DFT results

When cubic iron [Im-3m] (sheared along [100] on (001), cell otherwise free to relax) is calculated with PBEsol, the net magnetic moment of the 1-atom cell under a shear strain of 0% is 2.1 Bohr magnetons, the net magnetic moment of the 1-atom cell under a shear strain of 1.4% is 2.1 Bohr magnetons, the net magnetic moment of the 1-atom cell under a shear strain of 3.5% is 2.11 Bohr magnetons, the net magnetic moment of the 1-atom cell under a shear strain of 7% is 2.13 Bohr magnetons, the net magnetic moment of the 1-atom cell under a shear strain of 10.5% is 2.16 Bohr magnetons and the net magnetic moment of the 1-atom cell under a shear strain of 14% is 2.19 Bohr magnetons.

When an iron interstitial in germanium (defect charge +1, spin moment 3 μB, concentration 1·10²⁰ cm⁻³, neglecting scattering by free electrons and holes) is calculated with HSE06 (partly with r²SCAN force constants) + T-matrix and Boltzmann transport (remark: the same calculation in r2SCAN missed its lab check on dopants that give free carriers; leaves out scattering by the defect's spin or reorientation; rough, as its electronic state depends on the k-points; rough, as an atom is too loosely held to be harmonic), the suppression of the phonon thermal conductivity at 300 K is 43 % and the increase in inverse thermal conductivity at 300 K is 11 m K/kW.

When the band of the bend of GeH bonded to Ge and two Si (4 modes per cell) at the reacting site before the step H* + H* → H2(g) (at two bonded surface atoms (Ge-H and Ge-H)) on Si(110) with a chemisorbed hydrogen overlayer (1.3 nm² surface cell) is calculated with r²SCAN+rVV10 (remark: not checked against measurements; this method's intensities are noisy on Si and Ge, and weak ones by twofold or more), the IR intensity per cell with the field normal to the surface is 1.6 km/mol.

When the saddle point for C migration into the Si-terminated (111) surface of NiSi2 (2.0 C atoms per nm², between the lowest-energy surface and subsurface (depth ≤ 2.58 Å) sites) is calculated with rev-vdW-DF2, the Δr_max (host atoms) is 0.83 Å and the deformation energy E_def of the host lattice is 1.34 eV.

When a Ga atom (bonded to 5 O; 3.31 Å from the defect) at interstitial H (charge +1; as a hydroxyl; nearest metals Ga at 2.4 Å, Ga at 2.5 Å, Ga at 3.0 Å, Ga at 3.3 Å and Ga at 3.4 Å) in amorphous Ga2O3 is calculated with r2SCAN (remark: not checked against measurements; a learned potential made the glass; without the cell's charged background, about 0.2 eV higher per unit of positive charge; with the core hole its sign may differ), the initial-state chemical shift of the Ga 1s binding energy from its mean in the defect-free film is -0.14 eV and the change in the atom's initial-state Ga 1s binding energy on introducing the defect is 0.06 eV.

We ran r2SCAN on a Ga atom (neighbours O at 1.78, 1.79 and 1.82 Å; H at 1.71 Å; nearest metal In at 3.14 Å; 1.71 Å from the defect) at an O vacancy holding one H (charge +1; as H on metal; the missing O was bonded to 3 In and 1 Ga; nearest metals In at 2.0 Å, Ga at 2.0 Å, In at 2.7 Å, In at 3.3 Å and Ga at 3.6 Å) in amorphous mixed oxide of indium, gallium and zinc in the atomic proportions 2:1:1 (remark: such values missed their lab check; a learned potential made the glass) and found that its ⁷¹Ga quadrupolar coupling constant C_Q is 21.5 MHz and its asymmetry ηQ of the quadrupole coupling tensor is 0.29.

When an unsupported 6-cation-layer slab model of the rutile (P42/mnm) SnO2 (101) surface (biaxial strain ε = -2%, bare surfaces) is calculated with r²SCAN+rVV10 (remark: not checked against measurements; the k-mesh can miss a band edge), the average ionization potential of the two surfaces is 7.66 eV, the electron affinity χ (two-surface average) is 6.05 eV and the computed band gap Eg (counting any surface states) is 1.61 eV.

When zirconium at the hafnium position neighboring the oxygen vacancy in monoclinic hafnium oxide [P21/c] (O site with Hf coordination number 4 and average bond distance 2.20 Å, supercell moment 1 μB for charge +1, 0 μB for charge 0, metastable atomic arrangement for charge +1) is calculated with HSE06 (remark: the host also self-traps holes; such barriers missed their lab check, and real ones can be far lower), the classical barrier to hole trapping by the defect in charge state 0, from configuration-coordinate curves is 2.02 eV and the activation barrier for capture of a hole at charge 0, Marcus model is 1.84 eV.